Computed values

B2GP-PLYP-D3(BJ)//ωB97X-D3(BJ) run on gas-phase ion-pair formation e⁻ + Mo(vtms)(CO)5 → Mo(CO)5⁻ + SiMe3(vinyl)⁺ + e⁻, vtms: vinyltrimethylsilane (remark: not checked against measurements) finished: thermochemical threshold Eth(0 K) = 8.58 eV
PBE0-D3(BJ)//ωB97X-D3(BJ) run on the gas-phase ion-pair formation e⁻ + TaCl3(NMe2) → TaCl3⁻ + NMe2⁺ (rearranged) + e⁻ (remark: not checked against measurements; a ground state's spin is unsure) finished: thermochemical threshold Eth(0 K) = 8.26 eV
ωB97M-V//ωB97X-D3(BJ) run on gas-phase dissociative ionization e⁻ + Pt(CO)3(py) → Pt(CO)3 + pyridine⁺ + 2 e⁻, py: pyridine (remark: not checked against measurements) finished: thermochemical threshold Eth(0 K) = 9.41 eV
PBE0-D3(BJ)//ωB97X-D3(BJ) run on gas-phase dissociative ionization e⁻ + HfH(NMe2)3 → HfH(NMe2)2 + NMe2⁺ (rearranged) + 2 e⁻ (remark: not checked against measurements) finished: thermochemical threshold Eth(0 K) = 10.00 eV
ωB97M-V//ωB97X-D3(BJ) run on gas-phase dissociative electron attachment e⁻ + VCp(OH) → VCp⁻ + OH (remark: not checked against measurements; a ground state's spin is unsure) finished: thermochemical threshold Eth(0 K) = 5.10 eV
r2SCAN-D4//ωB97X-D3(BJ) run on gas-phase dissociative ionization e⁻ + Cu(acac)(py) → Cu(py)⁺ + acac + 2 e⁻, acac: acetylacetonato, py: pyridine (remark: not checked against measurements) finished: thermochemical threshold Eth(0 K) = 9.86 eV
CCSD(T)//ωB97X-D3(BJ) run on gas-phase dissociative electron attachment e⁻ + LaCl2(NHtBu) → LaCl2 + NHtBu⁻ (remark: not checked against measurements) finished: thermochemical threshold Eth(0 K) = 3.27 eV
PBE0-D3(BJ)//ωB97X-D3(BJ) run on gas-phase electron-impact dissociative ionization TeH(NiPr2) + e⁻ → H⁺ + Te(NiPr2) + 2e⁻ (remark: not checked against measurements) finished: thermochemical threshold Eth(0 K) = 15.99 eV
CCSD(T)//ωB97X-D3(BJ) run on electron-induced heterolytic cleavage TeCl(NiPr2) → Te(NiPr2)⁺ + Cl⁻ in the gas phase (remark: not checked against measurements; a ground state's spin is unsure) finished: thermochemical threshold Eth(0 K) = 6.27 eV
PBE0-D3(BJ)//ωB97X-D3(BJ) run on gas-phase dissociative ionization e⁻ + CrCp(CO)2(NO) → Cr(CO)2(NO) + Cp⁺ + 2 e⁻ (remark: not checked against measurements; the double hybrid and the other functionals disagree) finished: thermochemical threshold Eth(0 K) = 12.50 eV
CCSD(T)//ωB97X-D3(BJ) run on the gas-phase dissociative electron attachment e⁻ + SiCl4(NHMe2) → SiCl4⁻ + HNMe2 (remark: not checked against measurements) finished: thermochemical threshold Eth(0 K) = -0.37 eV
B2GP-PLYP-D3(BJ)//ωB97X-D3(BJ) run on gas-phase dissociative ionization e⁻ + Cu(acac)(NMe3) → Cu(acac)⁺ + NMe3 + 2 e⁻, acac: acetylacetonato (remark: not checked against measurements; the double hybrid and the other functionals disagree) finished: thermochemical threshold Eth(0 K) = 9.80 eV
r2SCAN-D4//ωB97X-D3(BJ) run on gas-phase dissociative ionization e⁻ + IrCp(CO)(thf) → IrCp(thf) + CO⁺ + 2 e⁻, thf: tetrahydrofuran (remark: not checked against measurements; a ground state's spin is unsure) finished: thermochemical threshold Eth(0 K) = 16.97 eV
ωB97M-V//ωB97X-D3(BJ) run on the gas-phase dissociative ionization e⁻ + Co(MeCp)(C4H6) → Co(MeCp) + 1,3-C4H6⁺ + 2 e⁻, ligand: butadiene (remark: not checked against measurements) finished: thermochemical threshold Eth(0 K) = 11.04 eV
PBE0-D3(BJ)//ωB97X-D3(BJ) run on gas-phase dissociative ionization e⁻ + TiH(vinyl)3 → Ti(vinyl)3⁺ + H + 2 e⁻ (remark: not checked against measurements) finished: thermochemical threshold Eth(0 K) = 8.55 eV
CCSD(T)//ωB97X-D3(BJ) run on gas-phase electron-impact dissociative ionization e + TaCl5(OH2) → TaCl4(OH2)⁺ + Cl + 2e (remark: not checked against measurements) finished: thermochemical threshold Eth(0 K) = 10.47 eV
ωB97M-V//ωB97X-D3(BJ) run on the gas-phase dissociative ionization e⁻ + Zr(GeH3)(NMe2)3 → Zr(NMe2)3 + GeH3⁺ + 2 e⁻ (remark: not checked against measurements) finished: thermochemical threshold Eth(0 K) = 10.82 eV
r2SCAN-D4//ωB97X-D3(BJ) run on gas-phase ion-pair formation e⁻ + TiCl3(hfac) → TiCl3⁺ + hfac⁻ + e⁻, hfac: hexafluoroacetylacetonato (remark: not checked against measurements) finished: thermochemical threshold Eth(0 K) = 8.67 eV
CCSD(T)//ωB97X-D3(BJ) run on gas-phase dissociative electron attachment e⁻ + Ge(NHMe)(NEtMe) → Ge(NEtMe)⁻ + NHMe (remark: not checked against measurements; a ground state's spin is unsure) finished: thermochemical threshold Eth(0 K) = 3.00 eV
r2SCAN-D4//ωB97X-D3(BJ) run on the gas-phase dissociative electron attachment e⁻ + MnCp(CO)(CNMe) → Mn(CO)(CNMe) + Cp⁻, CNMe: methyl isocyanide (remark: not checked against measurements; a ground state's spin is unsure) finished: thermochemical threshold Eth(0 K) = 1.77 eV
B2GP-PLYP-D3(BJ)//ωB97X-D3(BJ) run on gas-phase dissociative electron attachment e⁻ + Nb(tBu)F4 → Nb(tBu)F3⁻ + F (remark: not checked against measurements; a ground state's spin is unsure) finished: thermochemical threshold Eth(0 K) = 4.48 eV